At the r²SCAN level, Pd4Pt4Si3Ge (I4mm) shows a density of states within about 0.4 eV of the Fermi level of 0.208 states/eV per atom.
According to r²SCAN, Gd2Mn2O7 (C2/m) (-1.2% uniaxial strain along [100]) has a density of states within about 0.4 eV of the Fermi level of 0.212 states/eV per atom, a spin polarisation near the Fermi level of 100 %, a largest spin moment on one atom of 6.780 μB, an energy relative to the unstrained cell of 0.847 meV/atom and a uniaxial stress, positive in tension of -1.523 GPa.
At the GGA-PBEsol level, ZrCo6P4 (P-6m2) (+2.4% biaxial strain in the (10-10) plane) shows a density of states within about 0.4 eV of the Fermi level of 0.700 states/eV per atom, an energy relative to the unstrained cell of 16.57 meV/atom and a mean in-plane stress, positive in tension of 9.632 GPa.
At the r²SCAN+rVV10 level, TaCoIrAl5 (P2) (Pmm2 order) shows a density of states within about 0.4 eV of the Fermi level of 0.446 states/eV per atom.
At the TM level, Fe5GaAl2 (P42/mmc) shows a density of states within about 0.4 eV of the Fermi level of 0.947 states/eV per atom, a spin polarisation near the Fermi level of -32.39 % and a largest spin moment on one atom of 2.169 μB.
According to OFR2, Ba3NbFe2S9 (P-3m1) (at 0.5 GPa) has a density of states within about 0.4 eV of the Fermi level of 0.553 states/eV per atom, a spin polarisation near the Fermi level of -33.70 % and a largest spin moment on one atom of 3.087 μB.
At the vdW-DF level, G-phase MnAl12 (-0.75% biaxial strain in the (001) plane) shows a density of states within about 0.4 eV of the Fermi level of 0.286 states/eV per atom.
According to MS1, phosphorus (Pa-3) (at 6 GPa) (remark: doubtful) has a density of states within about 0.4 eV of the Fermi level of 0.304 states/eV per atom.
At the r²SCAN level, Sc5SiSe4S (C2/m) (-1% biaxial strain in the (001) plane) shows a density of states within about 0.4 eV of the Fermi level of 0.234 states/eV per atom, an energy relative to the unstrained cell of 2.509 meV/atom and a mean in-plane stress, positive in tension of -1.798 GPa.
At the AM05 level, Ni5Sn (R32) (no spin) shows a density of states within about 0.4 eV of the Fermi level of 1.524 states/eV per atom and an energy relative to the ferromagnetic start of 0.00 meV per Ni atom.
At the v2-sregTM level, Ta7Pd6 (R-3m) (on the lattice of Ta7Ag6) shows a density of states within about 0.4 eV of the Fermi level of 0.912 states/eV per atom.
According to TPSS, Ti2NbAl9 (C2/m) has a density of states within about 0.4 eV of the Fermi level of 0.353 states/eV per atom.